[r²SCAN+U] monoclinic FeCoYb₂O₆ (space group #12): field gradient Vzz (Co) = 3.03 ×10²¹ V/m², field gradient's asymmetry (Co) = 0.59, quadrupole coupling size (Co) = 30.8 MHz, highest NQR line (Co) = 6.36 MHz, field gradient Vzz (Fe) = -1.33 ×10²¹ V/m², field gradient's asymmetry (Fe) = 0.24
[DFT (r2SCAN)] tetragonal Ir₂NbTa (space group #123): reflectance (450 nm) = 60 %, reflectance (550 nm) = 54 %, reflectance (633 nm) = 47 %, reflectance (650 nm) = 46 %
[DFT (r2SCAN)] hexagonal AlTaZrC (space group #187): wavelength (dip in reflectance) = 400 nm, reflectance (dip in reflectance) = 41 %
[DFT (r2SCAN)] hexagonal Ta₂Zr (space group #194): theoretical band gap with spin-orbit coupling = 0.00 eV